{"formula": "BaCuAuGe2", "sg": "I-4m2", "xc": "r2SCAN", "unsigned quadrupole coupling constant (QCC) of Cu [MHz]": 0.572, "highest-frequency Cu NQR line [MHz]": 0.286, "EFG tensor eigenvalue Vzz for Ge [×10²¹ V/m²]": 7.30, "asymmetry parameter of the electric field gradient at Ge": 0.59, "unsigned quadrupole coupling constant (QCC) of Ge [MHz]": 34.6, "highest-frequency Ge NQR line [MHz]": 5.60}